* LiAlO2 (P41212), (210) surface: r2SCAN meta-GGA surface energy 1.7 J/m²